(101) V8Ru surface in I4/mmm, #139, 5.6 Å slab by DFT (PBEsol) -> surface energy per unit area 3.16 J m-2